1. Cs2CuBiF6 (space group Fm-3m): PBEsol minimum optical phonon frequency ω_min at the Γ point (imaginary modes negative) 66.74 1/cm
2. marcasite-type RuSb2 (space group Pnnm): RPBE minimum optical phonon frequency ω_min at the Γ point (imaginary modes negative) 84.63 1/cm
3. cubic VHf₃N₄ (space group Pm3̄m, no. 221): MACE-MPA-0 (machine-learned potential) minimum optical phonon frequency ω_min at the Γ point (imaginary modes negative) 95.17 1/cm
4. HfO2 (space group P42/nmc), +1.5% uniaxial strain along [001]: PBEsol minimum optical phonon frequency ω_min at the Γ point (imaginary modes negative) 78.32 1/cm, average high-frequency dielectric constant 5.104; vs measured: unstrained HfO2 (phase not stated): electronic permittivity 4 (from refractive index squared)
5. tetragonal In₂Na (space group I4/mmm, no. 139): MACE-MPA-0 (machine-learned potential) minimum optical phonon frequency ω_min at the Γ point (imaginary modes negative) 56.61 1/cm
6. tetradymite-type Sb₂SeTe₂, +0.75% strain applied along the [112̄0] axis: SevenNet-0+D3(BJ) (machine-learned potential) minimum optical phonon frequency ω_min at the Γ point (imaginary modes negative) 43.25 1/cm
7. tetragonal Pb₂TeS (space group P4/mmm, no. 123): PET-OMAD-S (machine-learned potential) minimum optical phonon frequency ω_min at the Γ point (imaginary modes negative) -74.85 1/cm
8. monoclinic Ga₅SbSe₄Te₅ (space group Cm, no. 8): MACE-MPA-0 (machine-learned potential) (remark: doubtful: it relaxed to a cell whose proportions differ from the given one's by over 8%) minimum optical phonon frequency ω_min at the Γ point (imaginary modes negative) 18.09 1/cm